Computed values

the reaction of TaCl₅ with CH₃CH₂OH to form Ta(CH₃CH₂O)Cl₄ and HCl in the gas phase was studied in ωB97X-D3(BJ), where its r(Ta–Cl) of the reacting bond in the first reactant equals 2.27 angstrom, its MBO(Ta–Cl) for the reacting bond in the first reactant equals 1.22, its Hirshfeld charge of Ta in the first reactant equals 0.61 e, its second reactant's reacting H–O bond length equals 0.96 angstrom and its Mayer bond order of the second reactant's reacting hydrogen–oxygen bond equals 0.98.

Within ωB97X-D3(BJ), the reactant complex of the gas-phase protolysis Ta(CH3)3Cl2 + CH3SH → Ta(CH3S)(CH3)3Cl + HCl (singlet) is found to have a d(Ta–Cl) for the bond broken by the reaction of 2.35 angstrom, a tantalum-chlorine bond order from Mayer analysis for the bond that the reaction breaks of 1.07, a d(H–S) for the bond broken by the reaction of 1.34 angstrom, a hydrogen-sulfur bond order from Mayer analysis for the bond that the reaction breaks of 0.95, a Ta-S bond distance (bond that forms during the reaction) of 2.78 angstrom and a Ta-S Mayer bond order (bond formed by the reaction) of 0.40.

an intermediate in the gas-phase ligand-exchange reaction TaCl₅ + Ga(CH₃)₃ → Ta(CH₃)Cl₄ + Ga(CH₃)₂Cl (singlet, with both the old and the new bonds) was studied in ωB97X-D3(BJ), where its d(Ta–Cl) for the bond broken by the reaction equals 2.50 angstrom, its tantalum-chlorine bond order from Mayer analysis for the bond that the reaction breaks equals 0.65, its d(Ga–C) for the bond broken by the reaction equals 2.19 angstrom, its gallium-carbon bond order from Mayer analysis for the bond that the reaction breaks equals 0.43, its Ta-C bond distance (bond that forms during the reaction) equals 2.36 angstrom and its Ta-C Mayer bond order (bond formed by the reaction) equals 0.70.